{"compound": "MgHgSe2", "space_group": "I-42d", "method": "HSE06 hybrid DFT", "computed smallest valence-to-conduction band separation at the same k-point [eV]": 1.69, "computed band-gap energy (incl. SOC) [eV]": 1.58, "computed minimum direct band gap with spin-orbit coupling [eV]": 1.58}
{"compound": "scacchite (manganese chloride)", "space_group": "R-3m", "method": "r2SCAN+U+rVV10", "linear pressure coefficient of E_g [meV/GPa]": -67.0, "computed band-gap deformation potential dE_g/d ln V [eV]": 1.41, "computed volume deformation potential of the minimum direct band gap [eV]": 1.32, "log-log slope of magnetic moment versus volume": 0.01, "bulk modulus of elasticity [GPa]": 21.1, "measured": "bulk modulus = 17.8 GPa"}
{"compound": "Ca2MgRh4Ge3", "space_group": "P-4m2", "method": "r2SCAN meta-GGA", "ε″ (interband, 3 eV)": 9.4, "ε″ (interband, 5 eV)": 5.0}
{"compound": "α-cesium hydrogen difluoride", "space_group": "I4/mcm", "method": "HSE06 hybrid DFT", "computed smallest valence-to-conduction band separation at the same k-point [eV]": 8.62, "computed band-gap energy (incl. SOC) [eV]": 8.59}
{"compound": "Rb2ZnCl2F2", "space_group": "I4/mmm", "method": "r2SCAN shifted to the HSE06 gap", "photon energy at which the direct absorption coefficient reaches 1 μm⁻¹ [eV]": 6.08, "computed offset of the absorption onset above the band gap [eV]": 0.18, "photon energy at which the direct absorption coefficient reaches 10 μm⁻¹ [eV]": 6.95, "589 nm absorption coefficient due to k-conserving transitions [per μm]": 0.00, "theoretical maximum power conversion efficiency of a 0.5 μm thick solar cell from direct absorption [%]": 0.0}
{"compound": "In2SbP", "space_group": "P-4m2", "method": "r2SCAN+rVV10", "shear elastic modulus [GPa]": 26.6, "E-modulus [GPa]": 68.8, "Poisson's ratio": 0.29, "crystallographic density D_x [g/cm^3]": 5.32, "bulk modulus of elasticity [GPa]": 55.9, "A^U": 0.54}
{"compound": "Ba12Cl5F19", "space_group": "P-62m", "method": "r2SCAN meta-GGA", "mean atomic volume [Å3/atom]": 20.3}
{"compound": "NaSr2WO6", "space_group": "P21/c", "method": "HSE06 hybrid DFT", "computed smallest valence-to-conduction band separation at the same k-point [eV]": 0.86}
{"compound": "Ag3RuCl7", "space_group": "Cm", "method": "r2SCAN+rVV10", "local magnetic moment on Ru [μB]": 1.18}
{"compound": "Mn9Al2Si8O24(OH)8", "space_group": "P-1", "method": "r2SCAN+U", "nearest-neighbour H–O distance [Å]": 0.97, "nearest-neighbour Si–O distance [Å]": 1.60, "nearest-neighbour Al–O distance [Å]": 1.88, "nearest-neighbour Mn–O distance [Å]": 2.01}
{"compound": "ordered Hf0.5Ti0.5Pd", "space_group": "P4/mmm", "method": "r2SCAN meta-GGA", "450 nm reflectance [%]": 36, "550 nm reflectance [%]": 54, "633 nm reflectance [%]": 63, "650 nm reflectance [%]": 64}
{"compound": "CoCr2Te4", "space_group": "C2/m", "method": "r2SCAN meta-GGA", "cobalt electric field gradient (V_zz) [×10²¹ V/m²]": -1.22, "Co-site field-gradient asymmetry parameter": 0.28, "magnitude of C_Q(Co) [MHz]": 12.3, "Co NQR frequency ν_NQR (highest line) [MHz]": 2.62, "chromium electric field gradient (V_zz) [×10²¹ V/m²]": 0.31, "Cr-site field-gradient asymmetry parameter": 0.19}
{"compound": "ErMoO4Br", "space_group": "P-1", "method": "r2SCAN shifted to the HSE06 gap", "n_∞": 2.02, "electronic dielectric constant": 4.10, "RI at 589 nm": 2.08, "long-wavelength refractive-index anisotropy": 0.116, "birefringence at 589 nm": 0.129, "ν_d": 24}
{"compound": "Ca2PdN", "space_group": "Cmcm", "method": "r2SCAN meta-GGA", "bare Drude plasma energy [eV]": 2.83, "minimum unscreened ħω_p over polarizations [eV]": 0.88, "lowest-energy plasmon [eV]": 10.14, "percentage of solar radiation absorbed by an opaque slab [%]": 62, "T_lum (film thickness 10 nm) [%]": 42, "hyperbolic bandwidth [eV]": 0.44}
{"compound": "Hf5Fe4In", "space_group": "P4/mmm", "method": "r2SCAN meta-GGA", "average atomic basin volume of hafnium from Bader analysis [Å^3]": 14.9, "average atomic basin volume of iron from Bader analysis [Å^3]": 17.4, "average atomic basin volume of indium from Bader analysis [Å^3]": 24.5}
{"compound": "C9H15N9OZn", "space_group": "Cc", "method": "r2SCAN+rVV10", "magnitude of C_Q(O) [MHz]": 7.87, "O NQR frequency ν_NQR (highest line) [MHz]": 2.22}